First-principles data

| Formula | System | Theory | Remark | Result |
|---|---|---|---|---|
| InMe3 adsorbed on amorphous SiO2 with 4.1 F per nm² | adsorbed as the whole molecule, 0.69 per square nanometre | r²SCAN+rVV10 | one small patch, and a learned potential made the glass; the surface is metastable, as it has a lower form | closest-contact distance between adsorbate In and surface O atoms not bonded to each other 2.90 Å |
| InCp adsorbed on hydroxylated α-Al2O3(0001), with 15.3 bridging OH per nm² | adsorbed as the whole molecule, 0.73 per square nanometre | r²SCAN+rVV10 | - | closest-contact distance between adsorbate In and surface O atoms not bonded to each other 2.78 Å; largest-magnitude change in In-C bond length on adsorption (signed) 0.110 Å |